DFT results

When DyBO3 [Ama2] is calculated with r2SCAN+rVV10, the bulk modulus is 126 GPa.

When BeO (P63mc) is measured, the bulk modulus is 224.4 GPa (ground-state structure, not zinc-blende). We ran r2SCAN on BeO [Pbam] and found that its bulk modulus is 217 GPa.

When DyPt2In intermetallic [Fm-3m] is calculated with PBE, the bulk modulus is 123 GPa.

We ran r2SCAN on HfPd2Cd intermetallic [Fm-3m] and found that its bulk modulus is 155 GPa.

We ran r2SCAN on NaB2F7 [C2] and found that its bulk modulus is 7 GPa.

We ran r2SCAN on ScRh2Sn intermetallic [Fm-3m] and found that its bulk modulus is 170 GPa.

We ran r2SCAN on TiCuSiH [P4/nmm] and found that its bulk modulus is 155 GPa.

When Au2CuSn intermetallic [P6_3/mmc] is calculated with r2SCAN, the bulk modulus is 109 GPa.